{"compound": "monoclinic SrGdTiVO₆", "space_group": "P2₁, #4", "method": "HSE06, on the structure from r²SCAN+U, of the electrons alone, at long wavelengths", "refractive index": 2.246, "birefringence magnitude": 0.019}
{"compound": "cubic NbNOF₆", "space_group": "I2₁3, #199", "method": "HSE06 hybrid DFT", "calculated minimum direct band gap [eV]": 5.47}